At the GGA-PBEsol level, H at the Σ3 (111)[1-10] symmetric tilt grain boundary in fcc Cu (one solute atom per 0.66 nm²) (remark: only its sign in r2SCAN was checked against measurements) shows a free-surface minus interface segregation energy per solute atom (Rice-Wang, negative = embrittling), with the most stable site on either fracture surface of -0.67 eV. According to r²SCAN, Ti at the symmetric [1-210] tilt grain boundary with (10-13) boundary plane in hcp Ru (1 solute atom per 0.67 nm²) (remark: only its sign was checked against measurements; the host has moments that may be an artifact) has a free-surface minus interface segregation energy per solute atom (Rice-Wang, negative = embrittling), with the most stable site on either fracture surface of -0.14 eV and a solute-induced change in work of separation, with the solute at its most stable site on either fracture surface of -0.03 J/m2.